formula  symmetry  case  theory  linear thermal expansion at 300 K in dynamics under a universal potential [10⁻⁶/K]
wolframite-type NiMoO4  -  temperature: 1200  PET-OMat, by classical dynamics at 300 K  11.0
CsRuO3  P-6m2  temperature: 800  PET-OMat, by classical dynamics at 300 K  38.6
Ba3Al4O9  C2, monoclinic  temperature: 1200  PET-MAD, by classical dynamics at 300 K  8.9
KAgTe2  P4/nmm, tetragonal  temperature: 800  PET-MAD, by classical dynamics at 300 K  38.5
CsAlTiO4  F-43m, cubic  temperature: 1200  PET-MAD, by classical dynamics at 300 K  -1.7
NaWMoO6  P4mm, tetragonal  temperature: 1200  PET-MAD, by classical dynamics at 300 K  12.0
Sc2Pd2In  P4/mbm  temperature: 1200  PET-MAD, by classical dynamics at 300 K  16.0
AcI3  P6_3/m, hexagonal  temperature: 1200  PET-MAD, by classical dynamics at 300 K  33.5
Nb5Si3  I4/mcm, tetragonal  temperature: 1600  PET-MAD, by classical dynamics at 300 K  8.5
TiNi3Rh3B3  P6_3mc, hexagonal  temperature: 1600  PET-MAD, by classical dynamics at 300 K  10.7
Lu6Ni9Zn14  Fm-3m, cubic  temperature: 800  PET-MAD, by classical dynamics at 300 K  16.8
CeIrSi  Pnma, orthorhombic  temperature: 1200  PET-OMat, by classical dynamics at 300 K  11.9